Simulation summary

At the r²SCAN level, Mn3 Mo1 O6 in R3, no. 146 shows a modulus of elasticity in shear of 51 GPa and a modulus of elasticity of 136 GPa.
At the PBEsol level, Ba13 Mo10 Nb6 O48 in C2, no. 5 shows a modulus of elasticity in shear of 110 GPa and a modulus of elasticity of 277 GPa.
According to PBEsol, ThCo2Si2 in I4/mmm has a modulus of elasticity in shear of 83 GPa and a modulus of elasticity of 213 GPa.
According to r2SCAN+rVV10, TiNb4Se8 in P63/mmc has a modulus of elasticity in shear of 57 GPa and a modulus of elasticity of 136 GPa.